PBE run on HfAuGa (P-6m2) finished: a = 4.481 Å, c-axis length = 6.310 Å, ρ = 13.48 g/cm^3, average nearest-neighbor distance = 2.724 Å
PBEsol run on ScGaO3 (R3c) finished: ρ = 5.109 g/cm^3, average nearest-neighbor distance = 1.959 Å, a = 5.165 Å, c-axis length = 13.73 Å, mean bond length between the Ga site and its 6 nearest neighbours = 2.020 Å